Calculated properties

Q: What does r²SCAN give for the neutral Ni_Cu defect in tetragonal Ni4CuAl3 in P4/mmm (supercell of 32 atoms)?
A: The mean outward shift of the defect site's first shell of neighbours is -0.009 Å and the largest shift of a host atom is 0.019 Å.

Task: estimate the r²SCAN result for the neutral Sn_Hf defect in tetragonal HfNi6Sn in P4/mmm (supercell of 32 atoms).
Answer: mean outward shift of the defect site's first shell of neighbours 0.003 Å and largest shift of a host atom 0.029 Å

Task: estimate the r²SCAN result for the neutral Al_As defect (site 2 of 3) in monoclinic InAl5N3As3 in Cm (supercell of 36 atoms).
Answer: mean outward shift of the defect site's first shell of neighbours 0.014 Å and largest shift of a host atom 0.408 Å

Q: What does r²SCAN give for the neutral Pd_Mg defect in tetragonal Mg2HfPd9 in P4/mmm (supercell of 48 atoms)?
A: The mean outward shift of the defect site's first shell of neighbours is -0.013 Å and the largest shift of a host atom is 0.031 Å.

Task: estimate the r²SCAN result for the neutral V_Ga defect (site 2 of 5) in triclinic Ga5Al3P5As3 in P1 (supercell of 32 atoms).
Answer: mean outward shift of the defect site's first shell of neighbours 0.011 Å and largest shift of a host atom 0.516 Å

Task: estimate the r²SCAN result for the neutral V_Si defect (next to 1 Ge and 3 Si) in orthorhombic GeSi3 in Pmm2 (supercell of 32 atoms).
Answer: mean outward shift of the defect site's first shell of neighbours -0.120 Å and largest shift of a host atom 0.326 Å

Task: estimate the r²SCAN result for the neutral V_Cu defect (site 2 of 5) in tetragonal Y2Cu7Al in P-4m2 (supercell of 40 atoms).
Answer: mean outward shift of the defect site's first shell of neighbours -0.049 Å and largest shift of a host atom 0.197 Å

Q: What does r²SCAN give for a neutral Ca vacancy (site 2 of 2) in BaCa4Te5 in C2/m (30-atom cell)?
A: The mean outward shift of the defect site's first shell of neighbours is 0.074 Å and the largest shift of a host atom is 0.153 Å.

Q: What does r²SCAN give for the neutral Rh_Au defect (5-fold site) in tetragonal Ca2RhAu3Ga4 in P-4m2 (supercell of 30 atoms)?
A: The mean outward shift of the defect site's first shell of neighbours is -0.095 Å and the largest shift of a host atom is 0.152 Å.

Q: What does r²SCAN give for a neutral Sr vacancy in SrAg2GaSn in I4mm (25-atom cell)?
A: The mean outward shift of the defect site's first shell of neighbours is -0.004 Å and the largest shift of a host atom is 0.252 Å.

Q: What does r²SCAN give for the neutral V_Ni defect in tetragonal Rh2NiInC in P4/mmm (supercell of 30 atoms)?
A: The mean outward shift of the defect site's first shell of neighbours is 0.080 Å.

Task: estimate the r²SCAN result for the neutral V_N defect (next to 3 Ca, 1 Ge and 2 Sn) in rhombohedral Ca4Sn3GeN8 in R-3m (supercell of 32 atoms).
Answer: mean outward shift of the defect site's first shell of neighbours 0.017 Å and largest shift of a host atom 0.161 Å

Q: What does r²SCAN give for the neutral Mg_Ba defect (13-fold site) in tetragonal Ba4MgIn in P4/mmm (supercell of 24 atoms)?
A: The mean outward shift of the defect site's first shell of neighbours is -0.231 Å and the largest shift of a host atom is 0.554 Å.

Q: What does r²SCAN give for the neutral V_N defect in cubic HfZr3CN3 in Pm-3m (supercell of 32 atoms)?
A: The mean outward shift of the defect site's first shell of neighbours is 0.062 Å and the largest shift of a host atom is 0.097 Å.

Task: estimate the r²SCAN result for a neutral As vacancy (site 3 of 5) in In6As5Sb in C2 (36-atom cell).
Answer: mean outward shift of the defect site's first shell of neighbours -0.174 Å and largest shift of a host atom 0.521 Å

Task: estimate the r²SCAN result for the neutral Pd_Sc defect (12-fold site) in tetragonal Sc5Pd2Au in I4/mcm (supercell of 32 atoms).
Answer: mean outward shift of the defect site's first shell of neighbours -0.070 Å and largest shift of a host atom 0.377 Å